ZnTi4C2Sb (#187) | vdW-DF-cx | average DOS within approximately ±0.2 eV of the Fermi level 0.534 states/eV per atom
AlGaSSe2 (#9) | GGA-PBEsol | speed of sound (shear waves, polycrystal) 2.316 km/s | Debye temperature derived from elastic moduli 266.4 K
Li2SiSe3 (#9) | SevenNet-l3i5 (machine-learned potential) | lowest optical-branch frequency at the BZ center (negative for an imaginary mode) 55.78 cm⁻¹
CoPt3 (C2/m) | HSE (remark: without LO-TO splitting) | highest Γ-point phonon frequency 214 cm⁻¹